Cs3GeSe3 (space group C2/c); DFT (r2SCAN); r²SCAN bandgap excluding SOC: 2.06 eV
SnRuSbO6 (space group P42nm); DFT (r2SCAN); in-plane (ab) electron effective mass: 0.35 m₀; electron effective mass me* along the c direction: 0.33 m₀
Fe4CoPd15 intermetallic (space group P4/mmm); DFT (r2SCAN); Vzz at the Co nucleus: -4.61 ×10²¹ V/m²; quadrupole asymmetry parameter for cobalt: 0.00; abs(CQ) for Co: 46.8 MHz; highest nuclear quadrupole resonance frequency of cobalt: 10.0 MHz
francium thallium copper bromide Fr2TlCuBr6 (space group Fm-3m); r2SCAN+rVV10; avg. Bader vol. (Fr): 40.8 Å3; avg. Bader vol. (Tl): 21.7 Å3; avg. Bader vol. (Cu): 12.0 Å3; avg. Bader vol. (Br): 34.4 Å3
CaLaIr2Zn intermetallic (space group Imm2); DFT (r2SCAN); density of electronic states at εF: 0.40 per eV per atom
KThCl5 (space group C2/c); r2SCAN+rVV10; occupied Cl 3p band centre relative to the VBM: -1.12 eV
La4Ru2Zn3 (space group C2/m); DFT (r2SCAN); absorption cross section per unit volume of a small sphere in water from 400 to 700 nm: 15 μm²/μm³; absorption cross section per unit volume of a small sphere in water from 700 to 1350 nm: 5.6 μm²/μm³
KMnGa2(PO4)3·2H2O (space group C2/c); r2SCAN+U; ΔE_hull: 0.0 meV/atom; calculated density: 3.17 g/cm3